r2SCAN+rVV10 and r2SCAN predicts that trigonal Mo2 Se4 Te2 W1 [P3m1] has a mean electronic permittivity of 13.10.
HSE06 + SOC predicts that mobile holes (h⁺) in orthorhombic O7 P2 Zr1 [Pnnm] has a highest power factor over relaxation time (300 K) of 11 ×10¹⁰ W/(m K² s), a highest power factor over relaxation time (600 K) of 21 ×10¹⁰ W/(m K² s) and a highest power factor over relaxation time (900 K) of 27 ×10¹⁰ W/(m K² s).
r²SCAN gives orthorhombic Bi1 Cl1 Mn1 S2 [Pnma] a mean on site force constant (Bi) of 113 N/m, a mean on site force constant (Mn) of 66 N/m, a mean on site force constant (S) of 107 N/m and a mean on site force constant (Cl) of 47 N/m.
HSE06 + SOC predicts that CB electrons in monoclinic Mg2 Nb2 O7 [C2/m] has a Seebeck coefficient at 300 K (doping 1e+18 per cm³) of -599 μV/K, a Seebeck coefficient at 300 K (doping 1e+19 per cm³) of -402 μV/K, a Seebeck coefficient at 300 K (doping 1e+20 per cm³) of -212 μV/K and a Seebeck coefficient at 300 K (doping 1e+21 per cm³) of -69 μV/K.